Crystal  Space group  Theory  net magnetization [μ_B/atom]
Cs2 F5 N1 W1  I4mm, no. 107  r²SCAN  0.00